Cs$_{2}$Tl$_{2}$NiPdSe$_{4}$ (Pmm2) by DFT-r2SCAN → theoretical lowest direct bandgap 0.434 eV
Au$_{3}$AlSbP (P2$_{1}$/m) by PET-MAD-S 1.6 (machine-learned potential) → modulus of rigidity (Hill average) 20.14 GPa, Hill Young's modulus E$_{H}$ 55.88 GPa, Hill-averaged Poisson ratio 0.388, polycrystalline longitudinal elastic wave velocity v$_{l}$ 3.149 km s⁻¹, polycrystalline shear wave velocity 1.349 km s⁻¹, Θ$_{D}$ (elastic) 169.3 K